First-principles data

DD-PBE0 on HSE06 geometries predicts that a Ti dopant on a Hf site in o-HfO2 in Pca2_1 (charge +2, spin 1, about C1 symmetry, nucleus: Ti with 7 O at 1.91 to 2.25 Å, part of the defect, 2.25 Å from the atom with the most spin) (remark: transition-metal guests' couplings missed their lab check; a lower, rearranged state exists; the electron may be partly the host's own; the orbital term is left out, and may be large) has an A_dip(⁴⁷Ti) (A∥ = A_iso + 2A_dip) of 0.10 MHz.